DFT (r2SCAN) predicts that the (100) surface of ScNiSn in Pnma (no spin) has a surface energy per unit area of 1.43 J/m2.
DFT (r2SCAN) predicts that a (10-2) slab of FeGe3 in P-1, no. 2 has a surface energy per unit area of 0.73 J/m2.
DFT (r2SCAN) gives the (011) surface of Ba3Sr4O7 in Immm a surface energy per unit area of 0.62 J/m2.
r2SCAN+rVV10 gives a (10-10) slab of Ge3Te2Se in P-3m1, no. 164 a surface energy per unit area of 0.40 J/m2.
r2SCAN+rVV10 gives a (110) slab of Ca3Sn2O7 in Cmc2_1, no. 36 a surface energy per unit area of 1.47 J/m2.
DFT (r2SCAN) predicts that the (101) surface of CaTa2O6 in Pnma has a surface energy per unit area of 1.11 J/m2.
r2SCAN+rVV10 gives the (010) surface of Sr2Pd3Bi5 in Ibam a surface energy per unit area of 0.61 J/m2.
DFT (r2SCAN) predicts that a (001) slab of Mg3WO6 in P2_1/c, no. 14 has a surface energy per unit area of 1.31 J/m2.
r2SCAN+U predicts that a (11-1) slab of double perovskite Sr2FeSbO6 in P2_1/c, no. 14 has a surface energy per unit area of 1.39 J/m2.
DFT (r2SCAN) predicts that a (10-13) slab of CaIn2 in P6_3/mmc, no. 194 has a surface energy per unit area of 0.84 J/m2.
DFT (r2SCAN) gives the (001) surface of ScNi4P3 in P4/mmm (no spin) a surface energy per unit area of 1.37 J/m2.
DFT (r2SCAN) gives a (21-30) slab of Ta2MnFe3 in P6_3/mmc, no. 194 a surface energy per unit area of 2.90 J/m2.
DFT (r2SCAN) gives a (112) slab of RbAu3Cd5 in Cmcm, no. 63 a surface energy per unit area of 0.55 J/m2.
DFT (r2SCAN) predicts that a (013) slab of Mg2Pd6P in Immm, no. 71 has a surface energy per unit area of 1.34 J/m2.
DFT (r2SCAN) gives a (100) slab of GaSiO3 in I4_1/a, no. 88 a surface energy per unit area of 0.91 J/m2.
r2SCAN+rVV10 gives a (11-2) slab of Rb2WO4 (rubidium tungstate) in C2/m, no. 12 a surface energy per unit area of 0.37 J/m2.
DFT (r2SCAN) gives a (118) slab of SrMgBi2 in I4/mmm, no. 139 a surface energy per unit area of 0.54 J/m2.
r2SCAN+U predicts that a (0001) slab of Zn2Ti3O8 in P6_3mc, no. 186 (remark: may be polar) has a surface energy per unit area of 0.89 J/m2.
DFT (r2SCAN) predicts that a (023) slab of MnV2O5 in Cmcm, no. 63 (remark: perhaps lowered by a distortion) has a surface energy per unit area of 0.87 J/m2.
DFT (r2SCAN) predicts that the (01-12) surface of Sr9Sn3O2 in P-3m1 has a surface energy per unit area of 0.56 J/m2.
DFT (r2SCAN) predicts that a (101) slab of Hf2BC in Cmcm, no. 63 has a surface energy per unit area of 2.14 J/m2.
DFT (r2SCAN) predicts that a (20-21) slab of GdV6Sn6 in P6/mmm, no. 191 has a surface energy per unit area of 1.42 J/m2.
DFT (r2SCAN) predicts that a (001) slab of Mg4Zr3 in I4/mmm, no. 139 has a surface energy per unit area of 0.82 J/m2.
DFT (r2SCAN) predicts that the (2-1-12) surface of YTiSbO6 in P312 has a surface energy per unit area of 1.15 J/m2.